Calculated properties

- tetragonal Al4 Ni1 Zn1 in I41/amd: r2SCAN meta-GGA B_0 102 GPa
- tetragonal Ag1 Cd8 Te32 Zn23 in P-42m: r²SCAN+rVV10 B_0 49 GPa
- triclinic Bi3 O36 Ta12 W1 in P1: r2SCAN meta-GGA B_0 95 GPa
- triclinic ordered Hf0.75Zr0.25O2 in P1: r²SCAN+rVV10 B_0 225 GPa
- Rb2TiTeO6 in R3: r2SCAN meta-GGA B_0 70 GPa
- CaMg2Rh in Pnma: r2SCAN meta-GGA B_0 57 GPa
- hexagonal Ag1 Cd3 in P-6m2: r2SCAN meta-GGA B_0 68 GPa
- monoclinic As1 Li1 in P21/c: r²SCAN+rVV10 B_0 37 GPa
- triclinic Cr3 O28 P8 W1 Zn4 in P1: r²SCAN+U B_0 103 GPa
- triclinic C16 Mo1 Ta8 Zr7 in P-1: r2SCAN meta-GGA B_0 286 GPa
- rhombohedral Bi1 Ni2 O6 Sc1 in R3: r²SCAN+U B_0 171 GPa
- hexagonal Ba1 In6 O12 Sr2 in P-6: r2SCAN meta-GGA B_0 143 GPa
- monoclinic C5 Hf6 N1 in C2/m: r2SCAN meta-GGA B_0 253 GPa
- triclinic Ca8 Na1 O50 Si10 Sm1 Ti10 in P1: r2SCAN meta-GGA B_0 133 GPa
- rhombohedral B36 Sc8 Ta1 Ti9 in R-3m: r2SCAN meta-GGA B_0 233 GPa
- cubic Cu2 Li1 Si1 in Fm-3m: r2SCAN meta-GGA B_0 117 GPa